Q: What does VASP (PBEsol) give for WS2, doped with 10^20.4 cm⁻³ Nb, grown at 700 °C with anion share 0.7 (remark: an upper limit)?
A: The log₁₀(compensating charge density/cm⁻³) is 12.

Q: What does our DFT code (r2SCAN) give for 1125 °C-grown Si with 10^18.6/cm³ B doping (remark: an upper limit)?
A: The log₁₀(compensating charge density/cm⁻³) is 12.

Q: What does HSE (25% exact exchange, 33% in cubic BN) defect energies in mass action give for BAs, doped with 10^19.43 cm⁻³ Be, grown at 700 °C with anion share 0.25 (remark: an upper limit)?
A: The log₁₀(compensating charge density/cm⁻³) is 12.

Task: estimate the DFT code (r2SCAN) result for MoSe2 doped to 10^19.3 cm⁻³ with niobium and grown at 1100 °C with the anion chemical potential a fraction 0.75 of the way from the anion-poor to the anion-rich limit (remark: an upper limit).
Answer: log₁₀(compensating charge density/cm⁻³) 12

Q: What does our DFT code (r2SCAN) give for ZnTe doped to 10^17.25 cm⁻³ with lithium and grown at 600 °C with the anion chemical potential a fraction 1 of the way from the anion-poor to the anion-rich limit (remark: an upper limit)?
A: The log₁₀(compensating charge density/cm⁻³) is 12.

Task: estimate the DFT code (r2SCAN) result for Al-doped 4H-SiC (N_Al = 10^18.7 cm⁻³, T_growth = 1500 °C, anion share = 0.8) (remark: an upper limit).
Answer: log₁₀(compensating charge density/cm⁻³) 12

Q: What does VASP (PBEsol with hybrid band edges) give for MoS2 grown in a hydrogen ambient (10^−4 bar, 800 °C, anion share 1) with Ta at a doping level of 10^20.7 cm⁻³ and given a post-growth anneal at 675 °C (remark: hydrogen from H2 or its compound with the anion, whichever gives it the lower chemical potential; an upper limit)?
A: The log₁₀(compensating charge density/cm⁻³) is 12.

Q: What does our DFT code (r2SCAN) give for a crystal of CuGaS2 grown at anion share 1, copper share 1 and a temperature of 825 °C, with beryllium doping of 10^19.6 per cm³?
A: The log₁₀(compensating charge density/cm⁻³) is 16.76 and the supersaturation in energy terms is -0.369 eV.

Task: estimate the HSE (25% exact exchange, 33% in cubic BN) defect energies in mass action result for BP doped to 10^17 cm⁻³ with beryllium and grown at 1100 °C with the anion chemical potential a fraction 0.5 of the way from the anion-poor to the anion-rich limit (remark: an upper limit).
Answer: log₁₀(compensating charge density/cm⁻³) 12

Task: estimate the DFT code (r2SCAN) result for SnS, doped with 10^18.4 cm⁻³ K, grown at 370 °C with anion share 1 (remark: an upper limit).
Answer: log₁₀(compensating charge density/cm⁻³) 12

Q: What does our DFT code (r2SCAN) give for MoTe2 doped to 10^20.6 cm⁻³ with niobium and grown at 800 °C with the anion chemical potential a fraction 0.3 of the way from the anion-poor to the anion-rich limit (remark: an upper limit)?
A: The log₁₀(compensating charge density/cm⁻³) is 12.

Task: estimate the DFT code (r2SCAN) result for GaAs doped to 10^18.06 cm⁻³ with zinc and grown at 800 °C with the anion chemical potential a fraction 0.15 of the way from the anion-poor to the anion-rich limit (remark: an upper limit).
Answer: log₁₀(compensating charge density/cm⁻³) 12

Q: What does VASP (PBEsol) give for GaAs with 50% GaP, doped with 10^17.45 cm⁻³ Zn, grown at 550 °C with anion share 0.45 and 10^−1 bar of hydrogen, annealed at 550 °C (remark: an upper limit)?
A: The log₁₀(compensating charge density/cm⁻³) is 12.

Task: estimate the DFT code (r2SCAN) result for Cu2O doped to 10^18.5 cm⁻³ with lithium and grown at 600 °C with the anion chemical potential a fraction 1 of the way from the anion-poor to the anion-rich limit.
Answer: log₁₀(compensating charge density/cm⁻³) 13.69

Task: estimate the VASP (PBEsol) result for phosphorus-doped ZnTe containing 5 mol% MgTe, with a dopant concentration of 10^18 cm⁻³, after growth in 10^−1 bar of hydrogen at 500 °C and anion share 0.4 followed by annealing at 450 °C (remark: an upper limit).
Answer: log₁₀(compensating charge density/cm⁻³) 12

Task: estimate the HSE (25% exact exchange in Si, 33% in Ge) defect energies with mass action result for 600 °C-grown Ge with 10^19.8/cm³ Ga doping (remark: an upper limit).
Answer: log₁₀(compensating charge density/cm⁻³) 12

Q: What does our DFT code (r2SCAN) give for a sample of AlN with 10^15.7 Mg and 10^19 In dopant atoms per cubic centimeter that was grown at 1100 °C (anion share 1, hydrogen pressure 10^0 bar) before annealing at 850 °C (remark: hydrogen from H2 or its compound with the anion, whichever gives it the lower chemical potential; an upper limit)?
A: The log₁₀(compensating charge density/cm⁻³) is 12.

Q: What does our DFT code (r2SCAN) give for ZnTe with 10% CdTe, doped with 10^18.2 cm⁻³ As, grown at 500 °C with anion share 0.4 (remark: an upper limit)?
A: The log₁₀(compensating charge density/cm⁻³) is 12.

Q: What does our DFT code (r2SCAN) give for a crystal of GaAs grown under hydrogen at 10^0 bar, anion share 0.5 and a temperature of 600 °C, with beryllium doping of 10^18.5 per cm³ (remark: an upper limit)?
A: The log₁₀(compensating charge density/cm⁻³) is 12.

Q: What does HSE (33% exact exchange) defect energies in mass-action equations give for GeO2 grown in a hydrogen ambient (10^0 bar, 1000 °C, anion share 1) with Al at a doping level of 10^15.1 cm⁻³ and given a post-growth anneal at 1000 °C (remark: hydrogen from H2 or its compound with the anion, whichever gives it the lower chemical potential; an upper limit)?
A: The log₁₀(compensating charge density/cm⁻³) is 12.

Task: estimate the HSE (33% exact exchange) defect energies in mass action result for GaSb doped to 10^18.82 cm⁻³ with cadmium and grown at 550 °C with the anion chemical potential a fraction 0.45 of the way from the anion-poor to the anion-rich limit (remark: an upper limit).
Answer: log₁₀(compensating charge density/cm⁻³) 12

Q: What does VASP (PBEsol with hybrid band edges) give for WS2–WSe2 mixed crystal with 30% WSe2 and Ta impurities at a density of 10^19 cm⁻³ (growth conditions: 900 °C, anion share 0) (remark: an upper limit)?
A: The log₁₀(compensating charge density/cm⁻³) is 12.

Task: estimate the DFT code (r2SCAN) result for MoS2 with 30% WS2, doped with 10^20.7 cm⁻³ Nb, grown at 1100 °C with anion share 0.88 and 10^−4 bar of hydrogen, annealed at 675 °C (remark: hydrogen from H2 or its compound with the anion, whichever gives it the lower chemical potential; an upper limit).
Answer: log₁₀(compensating charge density/cm⁻³) 12

Task: estimate the DFT code (r2SCAN) result for WSe2 doped to 10^19 cm⁻³ with niobium and grown at 700 °C with the anion chemical potential a fraction 0.7 of the way from the anion-poor to the anion-rich limit (remark: an upper limit).
Answer: log₁₀(compensating charge density/cm⁻³) 12

Q: What does our DFT code (r2SCAN) give for GaAs with 50% GaP, doped with 10^18.5 cm⁻³ Be, grown at 480 °C with anion share 0.6 and 10^−3.5 bar of hydrogen, annealed at 350 °C (remark: an upper limit)?
A: The log₁₀(compensating charge density/cm⁻³) is 12.

Task: estimate the DFT code (r2SCAN) result for SnSe doped with potassium (10^18.52 cm⁻³) and lead (10^18.4 cm⁻³) at a growth temperature of 300 °C and an anion share of 1 (remark: an upper limit).
Answer: log₁₀(compensating charge density/cm⁻³) 12

Task: estimate the VASP (PBEsol) result for GaP grown in a hydrogen ambient (10^−1 bar, 600 °C, anion share 0.57) with Be at a doping level of 10^15.3 cm⁻³ and given a post-growth anneal at 550 °C (remark: an upper limit).
Answer: log₁₀(compensating charge density/cm⁻³) 12

Task: estimate the VASP (PBEsol with hybrid band edges) result for ZnSe doped to 10^16.89 cm⁻³ with sodium and grown at 1000 °C with the anion chemical potential a fraction 0.31 of the way from the anion-poor to the anion-rich limit.
Answer: log₁₀(compensating charge density/cm⁻³) 16.57, log10 of the solubility limit in cm⁻³ 18.36 and supersaturation in energy terms -0.353 eV

Q: What does HSE (25% exact exchange in Si, 33% in Ge) defect energies in mass action give for Si co-doped with B (10^18.65 cm⁻³) and Sn (10^19.1 cm⁻³) and grown at 1150 °C (remark: an upper limit)?
A: The log₁₀(compensating charge density/cm⁻³) is 12.

Q: What does VASP (PBEsol with hybrid band edges) give for SnS doped to 10^16.3 cm⁻³ with silver and grown at 300 °C with the anion chemical potential a fraction 1 of the way from the anion-poor to the anion-rich limit (remark: an upper limit)?
A: The log₁₀(compensating charge density/cm⁻³) is 12.

Q: What does VASP (PBEsol) give for GaAs–AlAs mixed crystal with 40% AlAs and Zn impurities at a density of 10^19 cm⁻³ (growth conditions: 650 °C, anion share 0.3) (remark: an upper limit)?
A: The log₁₀(compensating charge density/cm⁻³) is 12.

Task: estimate the DFT code (r2SCAN) result for a crystal of CuGaO2 grown at anion share 0.55, copper share 1 and a temperature of 1100 °C, with lithium doping of 10^20.5 per cm³.
Answer: log₁₀(compensating charge density/cm⁻³) 15.62 and log10 of the solubility limit in cm⁻³ 19.82